Calculated properties

HSE06 hybrid DFT run on InS (C2/m), carriers: holes, level: amset-hse06, length: 16, thickness: 5, oxide: 1, gates: 2, supply: 0.7, off: -8 finished: SS of the p-type device = 75 mV per decade, PMOS DIBL = 84 mV/V, hole drift mobility along the source–drain axis = 95.2 cm2/V·s, 1/τ_POP of channel holes = 47.8 per ps